Within TM, C$_{26}$H$_{12}$S$_8$ (P-1) (remark: doubtful) is found to have an electron band mass of 3.14 m0.